{"compound": "InAlTe3", "space_group": "P2_1/c", "method": "PBEsol", "bulk modulus [GPa]": 23}
{"compound": "(110) Ir4Pt5 surface", "space_group": "I4/mmm", "system": "11.7 Å film", "method": "r2SCAN+SOC", "work function [eV]": 5.64}
{"compound": "WMoS2Te2", "space_group": "Pm", "system": "isolated sheet, 2 layers", "method": "HSE06", "remark": "doubtful", "ionization energy [eV]": 6.22}
{"compound": "CsCl-type CoSi", "space_group": "Pm-3m", "system": "gold dopant on a cobalt site, 12.5% Au", "method": "HSE06", "density of states within about 0.4 eV of the Fermi level [states/eV per atom]": 0.252, "spin polarisation near the Fermi level [%]": 28.95, "net spin moment of the cell [μB]": 7.472, "largest spin moment on one atom [μB]": 1.221}
{"compound": "(010) Pd2Sn surface", "space_group": "Pnma", "system": "4.3 Å film", "method": "PBEsol", "work function [eV]": 4.79}
{"compound": "(11-20) Ti3MoC4 surface", "space_group": "R-3m", "system": "6.1 Å film", "method": "HSEsol", "density of states within about 0.2 eV of the Fermi level [states/eV per atom]": 0.317}
{"compound": "Bi2SSeI2", "system": "bromine dopant on an iodine site (site 2 of 2) in a sheet, 1 in 12", "method": "r²SCAN", "remark": "doubtful", "ionization energy [eV]": 6.39}
{"compound": "La2Pd3NiGa2", "space_group": "P3m1", "system": "neutral nickel antisite on the gallium site (next to 3 Ni and 3 Pd), 32-atom cell, from the pure elements", "method": "MACE-MPA-0 (machine-learned potential)", "defect formation energy [eV]": 1.31}
{"compound": "ZrAsS", "space_group": "Immm", "method": "PBEsol", "energy of formation [eV/atom]": -1.32}
{"compound": "Ti5CuSb2", "space_group": "I4/mcm", "system": "hafnium dopant on a titanium site (6-fold site), 10% Hf", "method": "r2SCAN+SOC", "density of states within about 0.4 eV of the Fermi level [states/eV per atom]": 1.058}
{"compound": "Mn3Cu4Ge2", "space_group": "P-62m", "system": "(10-10) surface, 17.9 Å film", "method": "PBEsol", "net moment [μB/atom]": 1.06}
{"compound": "Mg14SiSb", "space_group": "P-6m2", "method": "r²SCAN", "lattice constant a [Å]": 6.246, "lattice constant c [Å]": 10.27}
{"compound": "Al5As3Sb2", "space_group": "R3m", "method": "r²SCAN", "lattice constant a [Å]": 4.154, "lattice constant c [Å]": 51.02}
{"compound": "La2Rh2In3", "space_group": "C2/m", "system": "gallium dopant on an indium site (next to 2 In, 6 La and 4 Rh), 16.7% Ga", "method": "r²SCAN", "lattice constant a [Å]": 10.34, "lattice constant b [Å]": 4.414, "lattice constant c [Å]": 7.676, "mean distance from the doped site to its 12 nearest neighbours [Å]": 3.094, "change in volume per atom [%]": -2.358}
{"compound": "SiSe2", "space_group": "P21/c", "method": "HSE06+D3", "theoretical widest gap near the Fermi level [eV]": 3.449, "theoretical gap between filled and empty levels [eV]": 3.449, "observed": "SiSe2 (phase not stated): band gap 2.4 eV"}
{"compound": "Rb3OI", "space_group": "P63/mmc", "system": "S substituting for I, 1 in 6", "method": "DD-RSH-CAM", "remark": "doubtful: the result may have an error that comes from the set-up or the analysis", "theoretical widest gap near the Fermi level [eV]": 2.545}
{"compound": "(0001) Cu3Si surface", "space_group": "P6_3/mmc", "system": "10.2 Å film", "method": "HSE06", "density of states within about 0.2 eV of the Fermi level [states/eV per atom]": 0.302}
{"compound": "(11-20) BaSr2Ca4 surface", "space_group": "P3m1", "system": "4.0 Å film", "method": "AM05", "remark": "doubtful: it includes the strain energy of another functional's geometry", "surface energy [J/m2]": 0.65}
{"compound": "PdCu2In", "space_group": "P4/mmm", "system": "neutral vacant copper site, 32-atom cell", "method": "HSEsol", "density of states within about 0.4 eV of the Fermi level [states/eV per atom]": 0.285}
{"compound": "LiTbSe2", "space_group": "R-3m", "method": "HLE16", "net moment [μB/atom]": 1.50}
{"compound": "In5NP3As", "space_group": "R3m", "method": "PET-OMat-S (machine-learned potential)", "remark": "without LO-TO splitting", "top optical phonon [cm-1]": 482}
{"compound": "MgZr2Pd9", "space_group": "P4/mmm", "system": "neutral magnesium antisite on the palladium site (site 2 of 4), 24-atom cell, from the pure elements", "method": "SevenNet-0 (machine-learned potential)", "defect formation energy [eV]": 0.45}
{"compound": "GeSi12C3", "space_group": "Cm", "system": "nitrogen dopant on a carbon site (site 1 of 3), 1 in 6", "method": "PBEsol", "lattice constant a [Å]": 24.02, "lattice constant b [Å]": 3.552, "lattice constant c [Å]": 6.167, "change in volume per atom [%]": 0.607}
{"compound": "Sn3Ge3Si4", "space_group": "Cm", "system": "neutral Ge vacancy (next to 1 Ge, 1 Si and 2 Sn), 30-atom cell", "method": "HSE06", "theoretical gap between filled and empty levels [eV]": 0.000}